We ran r²SCAN on Hf<sub>2</sub>Ta<sub>4</sub>C<sub>3</sub>P<sub>3</sub> [C2/c] and found that its elastic tensor component C<sub>44</sub> is 205 GPa, its elastic tensor component C<sub>55</sub> is 205 GPa, its elastic tensor component C<sub>66</sub> is 134 GPa, its elastic tensor component C<sub>15</sub> is -0.8 GPa, its elastic tensor component C<sub>25</sub> is -0.6 GPa and its elastic tensor component C<sub>35</sub> is 0.0 GPa.
We ran r²SCAN on Pt<sub>5</sub>CuZn<sub>4</sub> [P4/mmm] and found that its elastic tensor component C<sub>11</sub> is 322 GPa, its elastic tensor component C<sub>12</sub> is 117 GPa, its elastic tensor component C<sub>13</sub> is 178 GPa, its elastic tensor component C<sub>33</sub> is 225 GPa, its elastic tensor component C<sub>44</sub> is 90.7 GPa and its elastic tensor component C<sub>66</sub> is 63.9 GPa.
When CaCuSi [I4<sub>1</sub>md] is calculated with r²SCAN, the V/N is 20 A^3/atom.
When K2MnCl2F2 [I4/mmm] is calculated with r2SCAN+U, the F-site V<sub>zz</sub> is 6.63 ×10²¹ V/m² and the quadrupole asymmetry parameter for fluorine is 0.19.